DFT results

We ran r²SCAN on tetragonal WBaRa2O6 (I4/m) and found that its theoretical density is 8.25 g/cc, its decomposition energy (negative if stable) is -11 meV per atom and its cohesive energy of the solid is 5.85 eV per atom. We ran PBE on Ta3ReOs2Si3 (Ima2) and found that its theoretical density is 14.70 g/cc, its decomposition energy (negative if stable) is 23 meV per atom, its cohesive energy of the solid is 7.48 eV per atom and its density of states at the Fermi level is 0.72 per eV per atom. When orthorhombic MnTlO4 (Pnma) is calculated with r²SCAN, the theoretical density is 5.73 g/cc, the decomposition energy (negative if stable) is 112 meV per atom and the cohesive energy of the solid is 4.00 eV per atom. When orthorhombic TeSeO3 (Pnma) is calculated with r²SCAN, the theoretical density is 5.63 g/cc, the decomposition energy (negative if stable) is 261 meV per atom and the cohesive energy of the solid is 3.26 eV per atom. When Ba2ScVO6 (Fm-3m) is calculated with r²SCAN, the theoretical density is 5.95 g/cc, the decomposition energy (negative if stable) is 83 meV per atom and the cohesive energy of the solid is 6.20 eV per atom. We ran r²SCAN on La2MgHfO6 (P21/c) and found that its theoretical density is 7.28 g/cc, its decomposition energy (negative if stable) is -3 meV per atom and its cohesive energy of the solid is 6.93 eV per atom. When orthorhombic Zn2Ca (Imma) is calculated with r²SCAN, the theoretical density is 4.58 g/cc, the decomposition energy (negative if stable) is -37 meV per atom and the density of states at the Fermi level is 0.45 per eV per atom. We ran r²SCAN on α-NiS (P63/mmc) (spin polarisation off) and found that its theoretical density is 5.72 g/cc, its cohesive energy of the solid is 4.15 eV per atom and its density of states at the Fermi level is 0.624 per eV per atom. In experiments on NiS (NiAs type, P63/mmc), the density is 5.5 g/cm³. In experiments on NiS (phase not stated), the cohesive energy is 189 kcal/mol. We ran PBE on half-Heusler BiPdTb and found that its theoretical density is 10.29 g/cc, its decomposition energy (negative if stable) is -139 meV per atom and its density of states at the Fermi level is 0.01 per eV per atom. When orthorhombic LuOCl (Pmmn) is calculated with r²SCAN, the theoretical density is 5.75 g/cc, the decomposition energy (negative if stable) is 56 meV per atom and the cohesive energy of the solid is 6.11 eV per atom. When monoclinic Fe4GeAs3 (Pm) is calculated with r²SCAN, the theoretical density is 7.69 g/cc and the cohesive energy of the solid is 3.94 eV per atom. When monoclinic OsMgLi3O5 (C2/c) is calculated with r²SCAN, the theoretical density is 5.88 g/cc, the decomposition energy (negative if stable) is -3 meV per atom and the cohesive energy of the solid is 4.91 eV per atom. When Be2BrF3 (P21) is calculated with r²SCAN, the theoretical density is 2.75 g/cc and the decomposition energy (negative if stable) is 22 meV per atom. When tetragonal ReW3Si8 (P4/mmm) is calculated with r²SCAN, the theoretical density is 10.01 g/cc, the decomposition energy (negative if stable) is 37 meV per atom, the cohesive energy of the solid is 6.03 eV per atom and the density of states at the Fermi level is 0.17 per eV per atom. When triclinic La3Ba5As6 (P1) is calculated with r²SCAN, the theoretical density is 5.63 g/cc, the decomposition energy (negative if stable) is 38 meV per atom, the cohesive energy of the solid is 4.27 eV per atom and the density of states at the Fermi level is 0.58 per eV per atom. We ran r²SCAN on tetragonal Ta2CdO6 (P42/mnm) and found that its theoretical density is 8.48 g/cc, its decomposition energy (negative if stable) is 21 meV per atom and its cohesive energy of the solid is 6.51 eV per atom. We ran optB86b-vdW on PNH3I3 (Cm) and found that its theoretical density is 4.01 g/cc. We ran r²SCAN on orthorhombic Au4Dy3Si4 (Immm) and found that its theoretical density is 11.07 g/cc, its decomposition energy (negative if stable) is 31 meV per atom and its density of states at the Fermi level is 0.19 per eV per atom. When Na2CaCuF7 (Imma) is calculated with r²SCAN, the theoretical density is 3.22 g/cc, the decomposition energy (negative if stable) is 40 meV per atom and the cohesive energy of the solid is 4.15 eV per atom. We ran r²SCAN on Cs2NaCrI6 (P-3m1) and found that its theoretical density is 4.20 g/cc, its decomposition energy (negative if stable) is 10 meV per atom and its cohesive energy of the solid is 2.63 eV per atom. We ran r²SCAN on rhombohedral AlBaBO4 (R3) and found that its theoretical density is 4.20 g/cc and its cohesive energy of the solid is 6.40 eV per atom. We ran PBE on hexagonal Ag5Mg7La6 (P-62m) and found that its theoretical density is 5.29 g/cc, its decomposition energy (negative if stable) is 16 meV per atom, its cohesive energy of the solid is 2.94 eV per atom and its density of states at the Fermi level is 1.08 per eV per atom. When ε1-Cu3Ge (Pmmn) is calculated with r²SCAN, the theoretical density is 8.84 g/cc, the decomposition energy (negative if stable) is 15 meV per atom, the cohesive energy of the solid is 3.88 eV per atom and the density of states at the Fermi level is 0.26 per eV per atom. When orthorhombic Be3SiO5 (Cmc21) is calculated with r²SCAN, the theoretical density is 2.77 g/cc, the decomposition energy (negative if stable) is 35 meV per atom and the cohesive energy of the solid is 6.33 eV per atom.